crystal  case  theory  remark  ⁶⁷Zn isotropic hyperfine interaction A_iso [MHz]  ⁶⁷Zn anisotropic hyperfine constant b (A∥ = a + 2b) [MHz]
ZnO (zinc monoxide)  complex formed by a Zn vacancy and a Si substitutional on Zn, charge +1, spin 1/2, about C1 symmetry, nucleus: Zn with 4 O at 1.93 to 2.01 Å, 2.01 Å from the atom with the most spin  r2SCAN on HSE06 geometries  the isotropic part lacks core polarization  -18.3  2.75